DFT results

Formula & Symmetry & Functional & Result \\
\hline
CuLaBaTe$_3$ & P2$_1$/m & r²SCAN with spin–orbit coupling & spin splitting ΔE$_{VB}$ 0.00 meV; spin-splitting parameter α of the valence band 0.00 eV Å; conduction-band spin splitting 0.00 meV; spin-splitting coefficient α$_{CB}$ 0.00 eV Å \\
SnLi$_2$TeO$_6$ & Pnn2 & r²SCAN with spin–orbit coupling & spin splitting ΔE$_{VB}$ 0.00 meV; conduction-band spin splitting 0.00 meV \\
C$_{16}$H$_{11}$ClO$_2$ & P$\bar{1}$ & r²SCAN with spin–orbit coupling & spin splitting ΔE$_{VB}$ 0.00 meV; spin-splitting parameter α of the valence band 0.00 eV Å; conduction-band spin splitting 0.00 meV; spin-splitting coefficient α$_{CB}$ 0.00 eV Å \\
C$_{29}$H$_{20}$CoN$_2$O$_3$P & C2 & r²SCAN with spin–orbit coupling & spin splitting ΔE$_{VB}$ 2 meV; conduction-band spin splitting 0.00 meV \\
BaTl$_2$S$_2$ & R$\bar{3}$m & r²SCAN with spin–orbit coupling & spin splitting ΔE$_{VB}$ 0.00 meV; spin-splitting parameter α of the valence band 0.00 eV Å; conduction-band spin splitting 0.00 meV; spin-splitting coefficient α$_{CB}$ 0.00 eV Å \\
Ti$_4$La$_4$BaO$_{15}$ & P3c1 & r²SCAN with spin–orbit coupling & spin splitting ΔE$_{VB}$ 10 meV; conduction-band spin splitting 0.00 meV \\
SnIn$_2$Te$_4$ & I$\bar{4}$ & r²SCAN with spin–orbit coupling & spin splitting ΔE$_{VB}$ 140 meV; conduction-band spin splitting 20 meV; spin-splitting coefficient α$_{CB}$ 0.39 eV Å \\
Be$_3$Rb$_2$Se$_4$ & Ibam & r²SCAN with spin–orbit coupling & spin splitting ΔE$_{VB}$ 0.00 meV; spin-splitting parameter α of the valence band 0.00 eV Å; conduction-band spin splitting 0.00 meV; spin-splitting coefficient α$_{CB}$ 0.00 eV Å \\